Q: What does r2SCAN give for MgNb4Pt5 [P4/mmm]?
A: The stiffness coefficient c11 is 420 GPa, the stiffness coefficient c12 is 87.3 GPa, the stiffness coefficient c13 is 147 GPa, the stiffness coefficient c33 is 352 GPa, the stiffness coefficient c44 is 140 GPa and the stiffness coefficient c66 is 59.5 GPa.

Q: What does r2SCAN give for SrCuGe3 [I4mm]?
A: The ΔHf is -0.3 eV per atom.